1. IrPtGe4 [I41/amd]: DFT-r2SCAN wavelength (dip in reflectance) 500 nm, reflectance (dip in reflectance) 47 %
2. La2Rh2H5 [Imma]: DFT-r2SCAN wavelength (dip in reflectance) 560 nm, reflectance (dip in reflectance) 28 %
3. tetragonal AuLaSrZn [P4mm, tetragonal]: DFT-r2SCAN wavelength (dip in reflectance) 580 nm, reflectance (dip in reflectance) 61 %
4. Ca2Ni2In [Immm]: DFT-r2SCAN wavelength (dip in reflectance) 520 nm, reflectance (dip in reflectance) 50 %
5. orthorhombic Co₂PSn [Pmmn, orthorhombic]: DFT-r2SCAN wavelength (dip in reflectance) 440 nm, reflectance (dip in reflectance) 41 %
6. monoclinic C₅OZr₆ [C2/m, monoclinic]: DFT-r2SCAN wavelength (dip in reflectance) 650 nm, reflectance (dip in reflectance) 29 %
7. tetragonal Al₄Ca₂MgPd₃ [P-4m2, tetragonal]: DFT-r2SCAN wavelength (dip in reflectance) 400 nm, reflectance (dip in reflectance) 33 %
8. CaY6S8 [Fm-3m]: DFT-r2SCAN wavelength (dip in reflectance) 500 nm, reflectance (dip in reflectance) 3 %